{"formula": "CaPd2Cd intermetallic", "sg": "I4/mmm, tetragonal", "xc": "r2SCAN", "net moment [μB/atom]": 0.00}
{"formula": "Sm2GeO5", "sg": "Pnma", "xc": "r2SCAN", "remark": "4f moments left out", "net moment [μB/atom]": 0.00}